DD-PBE0 on HSE06 geometries predicts that C at an interstitial site in monoclinic ZrO2 (charge +1, spin 1/2, about C1 symmetry, nucleus: Zr with 7 O at 2.07 to 2.37 Å and 1 C at 2.34 Å, 2.34 Å from the atom with the most spin) (remark: this charge is never the stable one) has an e²qQ/h (⁹¹Zr) of 17.8 MHz and an integrated spin magnetization in the atom's Voronoi volume of -0.005 electrons.